Calculated properties

Sr₂TmTaO₆ (P2₁/c, monoclinic), (001) surface plane by r²SCAN => surface energy γ 1.25 J/m^2
AgInGeS4 (I-4), (001) surface by r²SCAN+rVV10 (remark: may be polar) => surface energy γ 0.67 J/m^2